Computed values

Task: estimate the hybrid DFT (HSE06) result for a nitrogen dangling bond with two Al neighbours and one Ga neighbour plus an added F atom, near the interface of SiO₂ grown on the polar faces of Al₀.₂₅Ga₀.₇₅N (1.0 Å deep in Al₀.₂₅Ga₀.₇₅N, interface 2, N-face (0001̄) Al₀.₂₅Ga₀.₇₅N/SiO₂) (remark: one site in one model; a lower structure may be missing; the passivant doesn't stay bonded at the defect; the defect moves or rebonds away from this site; this method missed its lab check).
Answer: thermodynamic charge transition level ε(0/-1) referenced to the Al₀.₂₅Ga₀.₇₅N valence band maximum 1.90 eV and thermodynamic charge transition level ε(-1/-2) referenced to the Al₀.₂₅Ga₀.₇₅N valence band maximum 2.28 eV